First-principles data

Formula & Symmetry & System & Method & Result \\
\hline
Tl2Ba5Mn5(SO4)12 & P2 & - & r2SCAN+U & density 4.05 g/cm³; energy above competing phases 25 meV/atom \\
Mg3CdO4 & Cmmm & interstitial H & the study of a defect in DD-RSH-CAM (with r2SCAN's lattice and size correction) & interstitial hydrogen's donor level below the conduction-band bottom, by DD-RSH-CAM 0.74 eV; defect's acceptor level by DD-RSH-CAM, above the valence-band top 4.81 eV; defect's deepest level by DD-RSH-CAM, from the nearer band edge 0.74 eV; formation energy of interstitial H⁺ at the valence-band top, from H2 gas, by DD-RSH-CAM -1.98 eV \\
Ru$_{4}$Na$_{3}$O$_{12}$ & R$\bar{3}$, #148 & - & r²SCAN & net moment 0.00 μB per atom \\
K2La4O4Te3 & I4/mmm & - & r²SCAN & mean surface energy of the equilibrium shape 0.29 J/m²; share of the equilibrium shape on its main form of face 68 %; flatness of the equilibrium shape 4.7; elongation of the equilibrium shape 1; sphericity of the equilibrium shape 0.65; formation energy of a 5 nm particle -2.673 eV per atom \\